[r²SCAN] Fe2Co3Ga (P-3m1): worst-axis ρ0λ = 17.9 ×10⁻¹⁶ Ω m², charge-current spin polarization Pj = 100 %
[r²SCAN] PrOs4As12 (Im-3) (remark: metallic, and in good metals electrons carry most of the heat): Pugh's ratio B/G = 1.62, longitudinal wave speed cL = 5.27 km/s, transverse acoustic velocity = 3.07 km/s, mean sound velocity vm = 3.41 km/s, characteristic Debye temperature Θ = 383 K, κ_min = 0.91 W/(m K) [experiment: Debye temperature = 260 K (skutterudite, single crystal, calorimetric, from fit above 10 K, specific heat)]
[r²SCAN] BaIrIn4 (Pmma): worst-axis ρ0λ = 40.3 ×10⁻¹⁶ Ω m²
[r²SCAN] Zn2OSe (I-42d): energy spacing of the two uppermost valence bands = 0.27 eV
[r²SCAN+rVV10 shifted to the HSE06 gap] Cs2CeAsS3Cl2 (Pnma): direct absorption onset at α = 1 μm⁻¹ = 3.03 eV, computed blueshift of the absorption onset from the bandgap = 0.01 eV, direct absorption onset at α = 10 μm⁻¹ = 4.73 eV, linear absorption coefficient (direct transitions, 589 nm) = 0.00 per μm, ideal solar cell efficiency for a 0.5 μm thick absorber with direct absorption only = 2.2 %
[r²SCAN] CrZn4 (I4/m): magnetic moment per atom = 0.76 μ_B/atom
[r²SCAN] ScHf2CuAu2Zn3 (Amm2): real permittivity ε′ at 633 nm = -2.5, imaginary relative permittivity (2nk) at 633 nm = 25
[r²SCAN] CrPt6Cu (Fm-3m): magnitude of ms(Cr) with SOC = 3.12 μB